We ran DFT-HSE06 on Al vacancy close to the Al₀.₂₅Ga₀.₇₅N(0001)/Al₂O₃ interface (0.8 Å into the Al0.25Ga0.75N from interface 1, the Ga face, (0001), of Al0.25Ga0.75N against Al2O3, at a site bonded to 3 N + 1 O) (remark: one site in one model; this method missed its lab check) and found that its thermodynamic transition level ε(-2/-3) relative to the valence band maximum of amorphous Al₂O₃ is 2.61 eV and its depth of the (-2/-3) defect level below the conduction band edge of amorphous Al₂O₃ is 2.83 eV. When O vacancy in the vicinity of the a-SiO₂/a-Al₂O₃ interface (2.6 Å into the amorphous Al2O3 from interface 1) is calculated with DFT-r2SCAN (remark: one site in one model; the same calculation in HSE06 missed its lab check), the thermodynamic transition level ε(+1/0) relative to the valence band maximum of amorphous Al₂O₃ is 3.11 eV.